{"compound": "ZrB2", "space_group": "P6/mmm", "system": "interstitial beryllium diffusion", "method": "RPBE on r²SCAN geometries", "remark": "not checked against measurements; may not be converged with the cell's size", "solution energy at the highest saddle (against bulk Be) [eV]": 7.01}
{"compound": "TiB2", "space_group": "P6/mmm", "system": "interstitial iridium diffusion", "method": "DFT (r2SCAN)", "remark": "not checked against measurements; may not be converged with the cell's size", "solution energy at the highest saddle (against bulk Ir) [eV]": 11.82}
{"compound": "Nb", "space_group": "Im-3m", "system": "interstitial rhodium diffusion", "method": "PBEsol on r²SCAN geometries", "remark": "not checked against measurements", "solution energy at the highest saddle (against bulk Rh) [eV]": 2.44}
{"compound": "TaN", "space_group": "P-62m", "system": "Pt migration by the interstitial mechanism", "method": "optB86b-vdW on r²SCAN geometries", "remark": "not checked against measurements; may not be converged with the cell's size", "solution energy at the highest saddle (against bulk Pt) [eV]": 10.56}
{"compound": "Ta", "space_group": "P42/mnm", "system": "interstitial beryllium diffusion", "method": "DFT (r2SCAN)", "remark": "not checked against measurements", "solution energy at the highest saddle (against bulk Be) [eV]": 2.34}